Simulation summary

threefold vacancy beside Sn and Sr in HfO2, 3 nm on 2.6 nm of SiO2 by r2SCAN (Freysoldt) → E<sub>b</sub> 2.80 eV, memory window 4.66 V, common logarithm of the retention lifetime in seconds 4.84, log10 erase time (s) -1.14